Simulation summary

Compound & Symmetry & System & Functional & Remark & Result \\
\hline
monoclinic CsSbO$_2$ & C2/c & (001)-oriented surface, d$_{slab}$ = 9.4 Å & LAK & - & IP 4.55 eV \\
rhombohedral Sc$_2$GaAlO$_6$ & R3 & Pb substitutional on Al, 1 of 4 replaced & PBEsol & - & energy of substitution 7.16 eV \\
tetragonal CoPdNi & I4mm & - & PBEsol & - & lattice parameter along the a axis 2.595 Å; cell parameter along the c axis 10.61 Å; calculated density 10.42 g/cm3; average nearest-neighbor distance 2.474 Å; shortest interatomic distance 2.414 Å \\
tetragonal Mg$_2$CdHg$_2$S$_5$ & I$\bar{4}$m2 & - & SevenNet-l3i5+D3(BJ) (machine-learned potential) & - & elastic modulus C$_{44}$ 19.69 GPa; isotropic Poisson ratio (VRH) 0.386; longitudinal sound speed in the polycrystalline material 3.873 km/s; transverse sound velocity v$_t$ of the polycrystalline aggregate 1.671 km/s; Debye temperature (elastic) 193.9 K \\
FeRu & C2/m & - & PBEsol & - & calculated density 11.15 g/cm3; average nearest-neighbor distance 2.489 Å; lattice parameter along the a axis 9.196 Å; unit-cell edge length b 2.596 Å; cell parameter along the c axis 4.419 Å; lattice parameter β (conventional cell) 117.7 deg \\
GaAl3S6 & Cm & (010) surface, 3.6 Å film & HSE06@PBE & - & calculated direct gap E$_g$,dir 2.707 eV \\
ZrSnSe4 & Imma & (110) surface, 10.9 Å film & PBE & - & electron affinity 5.26 eV \\
ZrSSe & P3m1 & sheet, 2 layers & LDA & doubtful & electron affinity 5.57 eV \\
hexagonal WTiSe$_2$Te$_2$ & P$\bar{6}$m2 & neutral F at an interstitial site, 24-atom cell, chemical potentials of the pure elements & rev-vdW-DF2 & - & E$_{form}$ -1.61 eV \\
trigonal PdNi$_2$ & P$\bar{3}$m1 & - & MEAM (force field) & without LO-TO splitting & highest-frequency Γ mode without LO–TO splitting 254 1/cm \\
hexagonal Si$_3$As$_3$N & P6$_3$/m & - & PBEsol & - & frequency of the lowest Γ-point optical mode (negative values denote imaginary frequencies) 48.44 1/cm \\
rhombohedral Sc$_2$In$_2$GaN$_5$ & R3m & - & PBEsol & - & lattice parameter along the a axis 3.187 Å; cell parameter along the c axis 38.70 Å \\